Computed values

Compound & Space group & System & Functional & Sharvin conductance per unit area through the (001) plane [×10¹⁵ S/m²] & Sharvin conductance per unit area through the (100) plane [×10¹⁵ S/m²] & Sharvin conductance per unit area through the (010) plane [×10¹⁵ S/m²] & Sharvin conductance per unit area through the (110) plane [×10¹⁵ S/m²] & Sharvin conductance per unit area through the (101) plane [×10¹⁵ S/m²] & Sharvin conductance per unit area through the (011) plane [×10¹⁵ S/m²] \\
\hline
Cu7Cd4As & Pnnm & r2SCAN structure, axes c < a < b & DFT-r2SCAN & 0.433 & 0.408 & 0.450 & 0.427 & 0.418 & 0.445 \\